DFT results

uncovered (110) face of tantalum, surface Ta atom (bonded to 10 Ta, and to 2 Si of the adsorbate; 0.1 Å below the adsorbate-free surface's top heavy atom) beside reacted Si2Cl6 (split into ClSi (on Ta), 5 × Cl (on Ta) and Si (on Ta)), coverage 0.81 per nm² by PBEsol ΔSCF on r²SCAN+rVV10 geometries (remark: its lab check passed, but had no case like this; other products may be lower) → core-level Ta 4f7/2 binding energy (from the Fermi level, calibrated to one measured line) 21.43 eV, core-level Ta 4f7/2 binding-energy shift (relative to the substrate's own line) -0.13 eV